- anatase (TiO2), substitutional aluminum on the titanium site complexed with substitutional fluorine on the oxygen site (Al_Ti–F_O), charge +1, spin 1/2, about C1 symmetry, nucleus: Ti with 6 O at 1.88 to 2.28 Å, 2.28 Å from the atom with the most spin: DD-PBE0 on HSE06 geometries (remark: a lower, rearranged state exists) ⁴⁷Ti Fermi contact term a_iso 1.66 MHz, A_dip(⁴⁷Ti) (A∥ = A_iso + 2A_dip) -0.05 MHz, ⁴⁷Ti QCC 27.5 MHz, N↑ − N↓ in the atom's Voronoi cell -0.011 electrons
- tetragonal SrTiO3 in I4/mcm, Pd on Ti's site, charge -2, spin 1, about Ci symmetry, nucleus: Ti with 6 O at 1.80 to 2.02 Å, 3.9 Å from the atom with the most spin, mean of 4 alike: DFT-HSE06 (remark: hardly checked against measurements for such a metal; much of the isotropic part may be the PAW potential's error; some of the distortion may be the host's own; the orbital term is left out, and may be large) ⁴⁷Ti Fermi contact term a_iso -3.64 MHz
- 4H-SiC in No. 186, substitutional nitrogen on the carbon site complexed with substitutional titanium on the silicon site (N_C–Ti_Si), 4H polytype, charge 0, spin 1/2, on the hexagonal site of C and the quasi-cubic site of Si, about Cs symmetry, nucleus: Ti with 3 C at 2.01 to 2.13 Å and 1 N at 2.11 Å, part of the defect and with the most spin: DD-PBE0 on HSE06 geometries (remark: transition-metal guests' couplings missed their lab check; much of the isotropic part may be the PAW potential's error; the orbital term is left out, and may be large) ⁴⁷Ti Fermi contact term a_iso 30.1 MHz
- monoclinic Ga2O3, substitutional titanium on the gallium site complexed with an oxygen self-interstitial (Ti_Ga–O_i), charge 0, spin 1/2, on the Ga site with 6 O at a mean 2.00 Å, about C1 symmetry, nucleus: Ti with 7 O at 1.92 to 2.22 Å, part of the defect, 1.93 Å from the atom with the most spin: r²SCAN on HSE06 geometries (remark: transition-metal guests' couplings missed their lab check; this charge is never the stable one; in a test radical the isotropic part was over 25% off the all-electron value) ⁴⁷Ti Fermi contact term a_iso 7.32 MHz, A_dip(⁴⁷Ti) (A∥ = A_iso + 2A_dip) -0.28 MHz